{"formula": "SiHBr3/Mo(110) adsorption system", "xc": "rev-vdW-DF2", "remark": "this method missed its lab check on binding energies; some starts fell apart, so it may be short-lived", "ΔG of adsorption at 200 °C and a pressure of 10 Pa, harmonic adsorbate model [eV]": 0.23, "ΔG of adsorption at 300 °C and a pressure of 10 Pa, harmonic adsorbate model [eV]": 0.48, "ΔG of adsorption at 400 °C and a pressure of 10 Pa, harmonic adsorbate model [eV]": 0.72}